compound, case, functional, remark, result
reaction Rh(acac)(cod)* → Rh(cyclo[CH2CH2CHCHCH2CHCHCH])(acac)* + H* on Rh(111) precovered with 15.9 Zn per nm², "1.57 nm² cell, acac: acetylacetonate, cod: 1,5-cyclooctadiene", optB88-vdW//rev-vdW-DF2, the same calculation in rev-vdW-DF2 missed its lab check on clean surfaces' barriers, activation barrier from the adsorbed reactant 1.60 eV; energy of the transition state relative to the gas-phase reactant 0.51 eV
the reaction Al(acac)(CH3)* → Al(acac)* + CH3* on Ru(10-11), acac: acetylacetonate, rev-vdW-DF2, this method missed its lab check, activation barrier from the adsorbed reactant 0.83 eV
IrCl3* dissociation to IrCl2* + Cl* on CH3/Ir(111) with 7.8 CH3 species/nm², lateral cell area: 1.03 nm², optB88-vdW//rev-vdW-DF2, the same calculation in rev-vdW-DF2 missed its lab check on clean surfaces' barriers, "activation barrier from the adsorbed reactant 0.50 eV; energy of the transition state relative to the gas-phase reactant -1.44 eV; energy of the transition state less that on the clean surface, both relative to the gas 2.77 eV"
(CH3)3CNH2* dissociation to CH3C(CH2)(CH3)NH2* + H* on N(CH3)2/Mo(110) with 3.6 N(CH3)2 species/nm², lateral cell area: 1.12 nm², RPBE//rev-vdW-DF2, "the layer rearranges into a higher form than its reference, and a lower one may exist; the reactant is unbound in this method, so this means little", activation barrier from the adsorbed reactant 1.11 eV
SiCl2N(CH3)2(ads) → N(CH3)2(ads) + SiCl2(ads) on mixed-terminated (Co/Si) CoSi2(110), -, rev-vdW-DF2, this method missed its lab check, activation barrier from the adsorbed reactant 0.67 eV
splitting of surface-bound NiCl2 into surface-bound NiCl and Cl on the Al/Ni-terminated (110) face of NiAl already carrying 5.3 C2H5 adsorbates per square nanometer, lateral cell area: 0.94 nm², optB88-vdW//rev-vdW-DF2, "the same calculation in rev-vdW-DF2 missed its lab check on clean surfaces' barriers; the layer rearranges into a lower form than its reference; the layer has a lower arrangement that the search missed; the saddle has no imaginary mode on a rigid slab; counts from the reactant's rearranged layer; the top may be too high, as its layer is in a higher form than the reactant's", activation barrier from the adsorbed reactant 0.34 eV